First-principles data

[harmonic transition-state theory on RPBE//rev-vdW-DF2] CCHCO* → CCHC* + O* on Ir(100): log10 of the forward rate constant in s⁻¹ (200 °C) = -3.9, log10 of the forward rate constant in s⁻¹ (300 °C) = -1.1, log10 of the forward rate constant in s⁻¹ (400 °C) = 0.8, log10 of the backward rate constant in s⁻¹ (300 °C, per site at unit coverages) = 7.5
[harmonic transition-state theory on rev-vdW-DF2] reaction Rh(EtCp)(cod)* → Rh(cyclo[C(CHCH3)CHCHCHCH])(cod)* + H* on Rh(211) precovered with 11.2 H per nm², 1.78 nm² cell, cod: 1,5-cyclooctadiene (remark: this method missed its lab check on clean surfaces' barriers; an adsorbate's ring lies on the surface, and has nearly left its metal; may be too fast, as any rise to the separated fragments isn't counted): log10 of the forward rate constant in s⁻¹ (200 °C) = 6.7, log10 of the forward rate constant in s⁻¹ (300 °C) = 7.8, log10 of the forward rate constant in s⁻¹ (400 °C) = 8.5